Computed values

At the SevenNet-0 (machine-learned potential) level, a neutral Mg-on-La antisite in MgLaSn6 (space group P4/mmm) (32-atom cell, from the pure elements) shows a defect formation enthalpy ΔH_f of 2.45 eV. According to PET-OMat-S (machine-learned potential), a neutral Al vacancy in Pt8PdAl2 (space group P-1) (33-atom cell, from the pure elements) has a defect formation enthalpy ΔH_f of 3.29 eV. According to rVV10, a neutral Ge vacancy (site 4 of 6) in SnGe6Se3Te4 (space group Cm) (42-atom cell, from the pure elements) (remark: doubtful) has a defect formation enthalpy ΔH_f of 1.02 eV. According to TPSS, a neutral Ge-on-Sn antisite (site 2 of 3) in SnGeSe2 (space group P3m1) (36-atom cell, from the pure elements) (remark: doubtful: it includes the strain energy of another functional's geometry) has a defect formation enthalpy ΔH_f of 0.44 eV. At the r2SCAN meta-GGA level, a neutral Ag vacancy (site 1 of 7) in Ag14GaSn (space group Amm2) (32-atom cell, from the pure elements) shows a defect formation enthalpy ΔH_f of 0.94 eV. At the optB88-vdW level, a neutral Se vacancy (next to 2 Hf and 1 Zr) in HfZr2TaSe8 (space group P2/m) (24-atom cell, from the pure elements) shows a defect formation enthalpy ΔH_f of 3.81 eV. At the MS-B86bl level, a neutral Al-on-La antisite in La2CoAl8 (space group P4/mmm) (33-atom cell, from the pure elements) (remark: doubtful: it includes the strain energy of another functional's geometry) shows a defect formation enthalpy ΔH_f of 2.46 eV. According to r2SCAN meta-GGA, neutral H in an interstitial position in Zr5Ge3 (space group Fmmm) (32-atom cell, Ge-rich) has a defect formation enthalpy ΔH_f of -1.18 eV. At the SevenNet-0 (machine-learned potential) level, a neutral Zn-on-Hg antisite (site 2 of 2) in Cd3Hg2Zn3S8 (space group P3m1) (48-atom cell, from the pure elements) shows a defect formation enthalpy ΔH_f of -1.42 eV. According to OFR2, a neutral Pt-on-Fe antisite in TaFePt2 (space group I4/mmm) (36-atom cell, from the pure elements) (remark: doubtful: it includes the strain energy of another functional's geometry) has a defect formation enthalpy ΔH_f of -0.55 eV. At the PET-OMat-S (machine-learned potential) level, a neutral Sb-on-Ga antisite in Ga2AlPSb2 (space group I-4m2) (30-atom cell, from the pure elements) shows a defect formation enthalpy ΔH_f of 1.37 eV. At the r2SCAN+rVV10 level, neutral H in an interstitial position in MoIr2Co (space group I4/mmm) (32-atom cell, from the pure elements) (remark: doubtful: it includes the strain energy of another functional's geometry) shows a defect formation enthalpy ΔH_f of 0.29 eV. At the r2SCAN+D3(BJ)-ATM level, a neutral Al vacancy (site 2 of 2) in TiAgAl2 (space group I-4m2) (36-atom cell, from the pure elements) shows a defect formation enthalpy ΔH_f of 1.89 eV. According to SevenNet-0+D3(BJ) (machine-learned potential), a neutral Sb-on-As antisite (site 3 of 7) in Ga7AlAs7Sb (space group R3m) (48-atom cell, from the pure elements) has a defect formation enthalpy ΔH_f of 0.68 eV. At the AM05 level, a neutral As-on-Ga antisite (site 2 of 6) in Ga6AlP4As3 (space group Imm2) (28-atom cell, from the pure elements) (remark: doubtful: it includes the strain energy of another functional's geometry) shows a defect formation enthalpy ΔH_f of 2.30 eV. At the DFT-LDA level, a neutral Tl-on-Ba antisite in Ba2TlPCl2 (space group P-6m2) (24-atom cell, from the pure elements) (remark: doubtful: it includes the strain energy of another functional's geometry) shows a defect formation enthalpy ΔH_f of 1.95 eV. At the r2SCAN meta-GGA level, neutral interstitial C in Si3C2Ge (space group P-4m2) (48-atom cell, from the pure elements) (remark: doubtful) shows a defect formation enthalpy ΔH_f of 2.65 eV. At the HSE06+D3(BJ) level, neutral interstitial Sn in Sn2GeS3Se3 (space group P3m1) (36-atom cell, from the pure elements) (remark: doubtful: it includes the strain energy of another functional's geometry) shows a defect formation enthalpy ΔH_f of -0.23 eV. According to MACE-MPA-0 (machine-learned potential), a neutral P vacancy in B4PAs2Sb (space group Pmm2) (32-atom cell, from the pure elements) has a defect formation enthalpy ΔH_f of 3.66 eV. At the DFT (PBEsol) level, a neutral Ti-on-Si antisite in TiSiC2 (space group P-4m2) (32-atom cell, from the pure elements) shows a defect formation enthalpy ΔH_f of 0.45 eV. According to HSE06 hybrid DFT, a neutral Th vacancy in ThTa2O7 (space group P-1) (40-atom cell, from the pure elements) (remark: doubtful: it includes the strain energy of another functional's geometry) has a defect formation enthalpy ΔH_f of 18.38 eV. According to SG4, a neutral Ca vacancy (7-fold site) in Ca3RhZn3 (space group P-1) (28-atom cell, from the pure elements) (remark: doubtful: it includes the strain energy of another functional's geometry) has a defect formation enthalpy ΔH_f of 1.17 eV. At the r2SCAN+D3(BJ)-ATM level, a neutral O vacancy (next to 1 Ir) in K2IrO4 (space group C2/m) (28-atom cell, from the pure elements) (remark: doubtful: it includes the strain energy of another functional's geometry) shows a defect formation enthalpy ΔH_f of 1.72 eV. According to HSE06 hybrid DFT, a neutral Y vacancy (site 2 of 2) in Y2Sc2GaN5 (space group R3m) (30-atom cell, from the pure elements) (remark: doubtful: it includes the strain energy of another functional's geometry) has a defect formation enthalpy ΔH_f of 10.12 eV. According to DFT (PBEsol), a neutral Sn-on-Au antisite (site 2 of 3) in Au5Cu3Sn8 (space group P-3m1) (48-atom cell, from the pure elements) (remark: doubtful) has a defect formation enthalpy ΔH_f of 1.16 eV. According to MACE-MPA-0 (machine-learned potential), a neutral Pd-on-Ag antisite (6-fold site) in Ba3Pd2Ag7 (space group C2/m) (36-atom cell, from the pure elements) has a defect formation enthalpy ΔH_f of -0.69 eV. According to HSE06 hybrid DFT, a neutral Nb vacancy (site 2 of 2) in Ti2Nb3CN4 (space group P-6m2) (40-atom cell, from the pure elements) (remark: doubtful: it includes the strain energy of another functional's geometry) has a defect formation enthalpy ΔH_f of 4.18 eV. At the r2SCAN meta-GGA level, a neutral La vacancy in La3ZrSb5 (space group P6_3/mcm) (36-atom cell, from the pure elements) shows a defect formation enthalpy ΔH_f of 4.53 eV. According to rVV10, a neutral Ge vacancy (site 2 of 4) in Ge4SSe3 (space group Pc) (32-atom cell, from the pure elements) has a defect formation enthalpy ΔH_f of 1.53 eV. At the r2SCAN meta-GGA level, a neutral W-on-Si antisite (next to 2 Mo, 8 Si and 4 W) in WMoSi2 (space group P4mm) (32-atom cell, from the pure elements) shows a defect formation enthalpy ΔH_f of 2.74 eV. According to BLYP, a neutral N vacancy (next to 1 Al and 3 In) in ScIn4AlN6 (space group C2) (36-atom cell, from the pure elements) (remark: doubtful: it includes the strain energy of another functional's geometry) has a defect formation enthalpy ΔH_f of 1.78 eV. At the r2SCAN meta-GGA level, a neutral Zn vacancy (11-fold site) in Au6Zn8Sn (space group R-3) (30-atom cell, from the pure elements) shows a defect formation enthalpy ΔH_f of 0.89 eV.